First-principles data

We ran r²SCAN on PrAgCd intermetallic [Pnma, no. 62] (no spin) (remark: 4f levels left out) and found that its computed Eg is 0.00 eV. We ran r²SCAN on the (100) surface of CeIn3 [Pm-3m] and found that its surface energy per unit area is 0.85 J m⁻². When orthorhombic Sr2Si [Pnma, no. 62] is calculated with r²SCAN, the ρ_calc is 3.37 g/cc, the formation energy ΔEcp relative to the most competing phases is -35 meV per atom and the energy of cohesion is 3.22 eV per atom. When the mercury beryllium selenide Hg4BeSe5 [I-4, no. 82] is calculated with r2SCAN+rVV10, the magnetization M is 0.00 Bohr magnetons per atom. We ran r²SCAN on the iron titanium oxide FeTi2O5 [C2/c, no. 15] and found that its ρ_calc is 4.54 g/cc, its formation energy ΔEcp relative to the most competing phases is 29 meV per atom and its energy of cohesion is 6.35 eV per atom. When TiGeSb [P4/nmm, no. 129] (temperature: 1600) is calculated with PET-MAD, the max(αa, αb, αc) − min(αa, αb, αc) for 300–1600 K (MD, universal ML potential) is 11.3 ×10⁻⁶ K⁻¹. We ran HSE06 on the cesium niobium indium arsenide Cs13Nb2In6As10 [P-1, no. 2] and found that its computed Eg (direct) is 0.70 eV. When a sulfur vacancy (V_{S}) in NbS3-I is calculated with the study of a defect in HSE06 (with r2SCAN+rVV10's lattice and size correction), the energy distance from the S vacancy's deepest charge transition level to the closer band edge with the HSE06 hybrid functional is 0.22 eV and the depth of the defect donor level from the conduction band edge (HSE06 hybrid functional) is 0.91 eV.